Calculated properties

| compound | system | method | remark | integrated IR intensity of a single line as high as the loss peak, per cell [km/mol] |
|---|---|---|---|---|
| hydroxylated (101) face of α-cristobalite SiO2 with 4.9 OH nm⁻² present as single silanols | loss peak (mostly the O-H stretch of weakly hydrogen-bonded OH bonded to Si) in the infrared difference spectrum (after less before, reacting groups only, field normal to the surface, 20 cm-1 line width) of the step O-Ru(C5H5)* + HCOOH → O-Ru(O2CH)* + CpH (earlier: RuCp2 binds at O-H and loses Cp as CpH), cell area 1.6 nm² | r²SCAN+rVV10 | not checked against measurements; the product may have lower forms | 16 |